Computed values

HSE gives the W-Mg pair (W_Hf–Mg_Hf) in monoclinic HfO2 in P21/c (charge -2, spin 1, about C1 symmetry, nucleus: W with 7 O at 1.96 to 2.22 Å, part of the defect and with the most spin) a ∫(ρ↑ − ρ↓) dV over the atom's Voronoi cell of 1.501 electrons, a l = 0 projected spin population in the atom's PAW sphere of 0.072 electrons, an atomic p spin population ρp (PAW sphere) of 0.005 electrons, an integrated d spin density inside the atomic PAW sphere of 1.425 electrons and a f-projected spin magnetization within the atom's PAW sphere of 0.001 electrons.
r²SCAN on HSE06 geometries predicts that an Ag substitutional on Si (Ag_Si) in 4H-SiC (4H polytype, charge +1, spin 1, on the hexagonal site of Si, about C1 symmetry, nucleus: Ag with 4 C at 2.12 to 2.15 Å, part of the defect, 2.14 Å from the atom with the most spin) has a ∫(ρ↑ − ρ↓) dV over the atom's Voronoi cell of 0.292 electrons.